Calculated properties

Crystal & Symmetry & expt. & Functional & Result \\
\hline
Bi$_2$GeTe$_4$ & #166 & density = 7.54 g/cm³ (hexagonal) & r2SCAN+D4 & density 7.24 g/cm³; energy above competing phases 27 meV/atom \\
ordered BeGe$_{0.5}$Si$_{0.5}$N$_2$ & #7 & - & r2SCAN & density 4.14 g/cm³; energy above competing phases 3 meV/atom; cohesive energy 5.49 eV/atom \\
Ba$_3$As$_2$O$_6$ & #2 & - & r2SCAN & density 5.26 g/cm³; energy above competing phases -39 meV/atom; cohesive energy 5.08 eV/atom \\
Fe3Al2Si3 & P-1 & - & r2SCAN & density 5.31 g/cm³; energy above competing phases -14 meV/atom; cohesive energy 4.69 eV/atom \\